First-principles data

Q: What does DFT (LDA) give for ordered Cd₀.₅Mg₀.₅S₀.₂₅Se₀.₇₅ (space group P3m1, trigonal)?
A: The lowest zone-center optical phonon frequency (negative if imaginary) is 31.19 cm-1.

Task: estimate the DFT (r2SCAN) result for ordered ZnGa₁.₅Al₀.₅O₄ (space group R-3m, rhombohedral) (+3% biaxial strain parallel to (0001), zero out-of-plane strain).
Answer: lowest zone-center optical phonon frequency (negative if imaginary) 133.8 cm-1, ε∞ (isotropic average) 3.802, long-wavelength refractive index n∞ averaged over polarisation directions 1.950 and Δn (ne − no) -0.043

Q: What does DFT-PBEsol give for LaNiCuZn (space group R3m, rhombohedral)?
A: The lowest zone-center optical phonon frequency (negative if imaginary) is 83.50 cm-1, the phonon contribution to the basal-plane electrical resistivity at 300 K is 24.45 micro-ohm cm, the 300 K lattice-scattering resistivity along c is 64.51 micro-ohm cm, the λ is 0.557 and the electronic mean free path ℓ at 300 K is 4.397 nm.

Q: What does rVV10 give for alpha-As2Te3 (space group C2/m) (-3% uniaxial strain along [001])?
A: The lowest zone-center optical phonon frequency (negative if imaginary) is 41.82 cm-1.

Q: What does DFT-PBEsol give for chalcopyrite zinc tin arsenide (-0.5% biaxial strain parallel to (001))?
A: The lowest zone-center optical phonon frequency (negative if imaginary) is 58.73 cm-1.

Task: estimate the DFT-PBEsol result for CaAlSnH (space group P3m1, trigonal).
Answer: lowest zone-center optical phonon frequency (negative if imaginary) 129.1 cm-1

Q: What does DFT (r2SCAN) give for MgLaAg₂ (space group R-3m, rhombohedral)?
A: The lowest zone-center optical phonon frequency (negative if imaginary) is 84.84 cm-1.

Q: What does DFT-PBEsol give for Au3CuAg2 (space group C2/m) (+3% uniaxial strain along [010], other dimensions held)?
A: The lowest zone-center optical phonon frequency (negative if imaginary) is 60.21 cm-1.

Task: estimate the hybrid DFT (HSE06) result for Fe₃PtNi₂ (space group Cmmm, orthorhombic).
Answer: lowest zone-center optical phonon frequency (negative if imaginary) 109.8 cm-1

Q: What does hybrid DFT (HSE06) give for ordered Sn₀.₇₅Si₀.₂₅O₂ (space group P-4m2, tetragonal) (P = 2.5 GPa)?
A: The lowest zone-center optical phonon frequency (negative if imaginary) is -254.3 cm-1.

Q: What does HSE03 give for RbCuS (space group P63/mmc)?
A: The lowest zone-center optical phonon frequency (negative if imaginary) is 58.86 cm-1.

Q: What does DFT (r2SCAN) give for SrCoO₆I (space group P312, trigonal) (at the lattice parameters of SrRhO₆I)?
A: The lowest zone-center optical phonon frequency (negative if imaginary) is 115.7 cm-1.

Q: What does PET-OMat-S (machine-learned potential) give for CuTa₂Sb₃ (space group P-4m2, tetragonal)?
A: The lowest zone-center optical phonon frequency (negative if imaginary) is 86.49 cm-1.

Task: estimate the HISS result for Al₃N₂Sb (space group I-4m2, tetragonal).
Answer: lowest zone-center optical phonon frequency (negative if imaginary) -109.8 cm-1

Task: estimate the DFT-PBEsol result for zinc germanate (space group I-42m, tetragonal).
Answer: lowest zone-center optical phonon frequency (negative if imaginary) 133.8 cm-1, average lattice thermal conductivity at 300 K 16.49 W/mK, κL perpendicular to c at 300 K 13.25 W/mK, lattice thermal conductivity in the c direction at 300 K 22.96 W/mK and mean κ_lat of the monoisotopic crystal at T = 300 K 17.20 W/mK

Q: What does DFT (r2SCAN) give for RbRhSe₂ (space group R3m, rhombohedral)?
A: The lowest zone-center optical phonon frequency (negative if imaginary) is 74.22 cm-1, the average lattice thermal conductivity at 300 K is 5.383 W/mK, the κL perpendicular to c at 300 K is 6.855 W/mK, the lattice thermal conductivity in the c direction at 300 K is 2.441 W/mK and the mean κ_lat of the monoisotopic crystal at T = 300 K is 5.480 W/mK.